Simulation summary

[one-shot HSE06 on r2SCAN+rVV10 orbitals and geometries] a free-standing (111) film of 3 cation layers cut from polar orthorhombic (Pca21) Hf0.5Zr0.5O2, polar axis c, Hf and Zr in alternate planes, with 4 × (O replaced by 2 F) on each face per 45 Å² cell (remark: not checked against measurements; includes the effect of the field from its faces' net charge; it may have no barrier to the lower form; only metastable): area-normalized excess energy ΔE/2A (average of both faces, relative to the crystal and free HF and H2O at 0 K) = -0.833 J/m², relative energy (references: monoclinic P21/c bulk, free HF and free H2O, 0 K) = -327.2 meV per cation
[PBEsol on r2SCAN+rVV10 geometries] a free-standing (0001) film of 6 cation layers cut from wurtzite (P63mc) GaN, 2×2 cell, with 2 × (NH2⁻ added on the positive face and H⁺ added on the negative face) per 35 Å² cell (remark: not checked against measurements; unsure, as the film's gap is nearly or fully closed in r2SCAN+rVV10; includes the effect of the field from its faces' net charge): surface excess energy per unit area relative to the parent crystal and gaseous NH3 at 0 K, averaged over both sides = 1.134 J/m², total energy minus the energies of bulk wurtzite (B4, P63mc) and isolated NH3 at 0 K = 207.3 meV per cation, E_ads per charge pair put on the faces of the bare film by taking up NH3 (negative if favourable) = -4.276 eV
[one-shot HSE06 on r2SCAN+rVV10 orbitals and geometries] unsupported 6-cation-layer (100) slab cleaved from ferroelectric o-ZrO2 (Pca21), c as the polar axis, lateral cell dimensions optimized, areas of the unrelaxed slab, no adsorbates (remark: not checked against measurements; the film left that phase as it relaxed, and what it became depends on the search): slab energy in excess of the bulk crystal divided by the total area of both surfaces = 0.802 J/m², energy with respect to the bulk monoclinic (P21/c) phase = 277.0 meV per cation
[HSE06 on r2SCAN+rVV10 geometries] a free-standing (101) film of 3 cation layers cut from monoclinic (P21/c) HfO2, bare (remark: not checked against measurements; the film left that phase as it relaxed, and what it became depends on the search): slab energy in excess of the bulk crystal divided by the total area of both surfaces = 1.154 J/m², energy with respect to the bulk monoclinic (P21/c) phase = 980.2 meV per cation